{"formula": "Ti4Mo3", "sg": "R-3", "xc": "DFT (r2SCAN)", "enthalpy of formation [eV atom⁻¹]": -0.08}